First-principles data

| formula | system | theory | minimum nonbonded Cl(ads)···Cl(surf) distance [angstrom] | largest change in Ti-Cl bond length on adsorption [angstrom] |
|---|---|---|---|---|
| TiCl4 adsorbate on chlorinated P2_1/c HfO2(-111), 2.3 terminal and 6.9 bridging Cl nm⁻² | coverage 0.76 per nm², intact | r2SCAN+rVV10 | 3.49 | 0.005 |